Calculated properties

A neutral Pd-on-Ga antisite in ScPd2AgGa2 in P-3m1 (36-atom cell, from the pure elements) was studied in SevenNet-0 (machine-learned potential), where its formation energy equals 0.17 eV.
V_{S}^{×} (site 3 of 6) in Zn7S6Te in #160 (42-atom cell, from the pure elements) was studied in GGA-PBEsol, where its formation energy equals 3.81 eV.
A neutral Y vacancy (4-fold site) in Y5Rh2Pt in Fmmm (32-atom cell, from the pure elements) was studied in GGA-PBEsol, where its formation energy equals 1.61 eV.
V_{Ga}^{×} (next to 3 Ru and 6 Sc) in ScRuGa in #189 (27-atom cell, from the pure elements) was studied in GGA-PBEsol, where its formation energy equals 2.19 eV.
Within vdW-DF-C09, a neutral Co-on-Al antisite (next to 8 Ru) in Ru7CoAl8 in Cmmm (32-atom cell, from the pure elements) (remark: doubtful: it includes the strain energy of another functional's geometry) is found to have a formation energy of 1.86 eV.
Within AM05, a neutral As-on-Al antisite (next to 2 As and 2 Sb) in In4Al4As3Sb5 in Fmm2 (32-atom cell, from the pure elements) (remark: doubtful: it includes the strain energy of another functional's geometry) is found to have a formation energy of 1.45 eV.
Within GGA-PBEsol, Y_{Mg}^{×} in CaMgY2 in #99 (32-atom cell, from the pure elements) is found to have a formation energy of 0.63 eV.
Within r²SCAN, Al_{Sb}^{×} (site 1 of 6) in GaAlSb2 in #25 (24-atom cell, from the pure elements) (remark: doubtful) is found to have a formation energy of 2.17 eV.